DFT results

ordered Sr0.5Ca0.5Ag [Amm2] by BEEF-vdW => N(E) within ~0.2 eV of EF 0.636 states/eV per atom, average Fermi velocity 5.170 10⁵ m/s
AgIrSc2 [Fm-3m] by vdW-DF-cx => N(E) within ~0.2 eV of EF 0.618 states/eV per atom, average Fermi velocity 4.763 10⁵ m/s